Crystal & Case & Theory & Remark & Result \\
\hline
amorphous Si3N4 with 4.3 F and 4.3 NH per nm² & reaction MoCl5 → MoCl4* + Cl* (opening one of the surface's Si-N bonds), 1.16 nm² cell & r2SCAN+rVV10 & this method missed its lab check on barriers; its edge-sharing tetrahedra may be unusually reactive; one patch of a glass that a learned potential made; the slab has a lower form & transition-state energy relative to the adsorbed state 0.53 eV; TS energy relative to separated reactants -0.46 eV \\
clean W(110) & reaction 2 SiC4H11O3* → SiC4H10O3* + C4H10 + SiH2O3* at a full inhibitor layer of butyltrihydroxysilane (bound by Si(nBu)(OH)3 → SiC4H11O3* + ½ H2; 5.4 per nm²), in-plane cell area 1.48 nm² & rev-vdW-DF2//r2SCAN+rVV10 & r2SCAN+rVV10 missed its lab check on layers' densities and losses; other bonds change too & activation barrier 2.23 eV \\
(101) face of low cristobalite (SiO$_2$) bearing 4.9 F atoms per nm² & etch step (*O)3SiF + FNO(g) → (*O)2SiF2 + *ONO (FNO breaking the Si-O back bond), A$_{cell}$ = 1.63 nm² & rev-vdW-DF2//r2SCAN+rVV10 & r2SCAN+rVV10 missed its lab check on barriers; a lower path may exist & ΔE‡ relative to the adsorbed reactants 0.67 eV; barrier height relative to the separated reactants 0.45 eV; E$_a$ (reverse) 0.04 eV; overall activation barrier ΔE‡ (largest uphill difference between any state and a subsequent one) 0.67 eV \\
H–Si(110) (every top-layer Si singly H-terminated) & reaction B2H6 → B2H5* + H* (opening one of the surface's Si-Si bonds), in-plane cell area 1.25 nm² & rev-vdW-DF2//r2SCAN+rVV10 & r2SCAN+rVV10 missed its lab check on barriers & transition-state energy relative to the adsorbed state 2.69 eV; TS energy relative to separated reactants 2.49 eV \\
hydroxylated monoclinic HfO2(-111), with 2.3 terminal OH and 2.3 bridging OH per nm² & reaction O-Hf(NEtMe)3* + O3 → O-Hf(NEtMe)2(NMeCHMe-OOOH)* (oxidant's insertion; following O-H* + Hf(NEtMe)4 → O-Hf(NEtMe)3* + HNEtMe; the grafted Hf is bonded to two O of the surface), 1.31 nm² cell & HSE06-D3(BJ)//r2SCAN+rVV10 & not checked against measurements; a barrierless path may exist; a higher saddle may lie on the way; a lower path may exist; a spin crossing wasn't calculated; one determinant describes ozone poorly & energy barrier measured from an intermediate 0.85 eV; transition state energy with respect to the isolated reactants -0.67 eV; energy barrier of the reverse step 1.92 eV \\
H-terminated Si$_{0.5}$Ge$_{0.5}$(001)-(2×1) apart from the reaction site, pseudomorphically strained to Si (−2.0%) & reaction Ge2H6(g) → GeH3* + GeH3* (dissociative adsorption; GeH3 goes to the Si atom and GeH3 to the Ge atom) at the two atoms of one dimer (bare Si and bare Ge), in-plane supercell area 2.36 nm² & HSE06-D3(BJ)//r2SCAN+rVV10 & r2SCAN+rVV10 missed its lab check on barriers; a lower path may exist; one random arrangement of the alloy & forward reaction barrier from the adsorbed state 0.90 eV; transition state energy with respect to the isolated reactants 0.07 eV; E$_a$,overall (largest energy increase from any state to a later one) 0.90 eV \\
amorphous Al2O3 & reaction Al-O + H2O → Al-OH + H-O of one molecule with one Al-O bond, at one 1.79 Å bond picked as typical, with the attacked Al bonded to 4 O, and the leaving O to 3 Al at angles of 125° and 134° to the bond & r2SCAN+rVV10 & barely checked against measurements; a learned potential made the glass; other bonds change too; probably about 0.2 eV too low, to judge by coupled cluster on molecules; the search is unsure in glasses with a metal; includes the molecule's move from another atom, where it may react more easily; the attacked bond doesn't fully break & energy barrier relative to the most stable pre-reaction complex at the bond 2.04 eV \\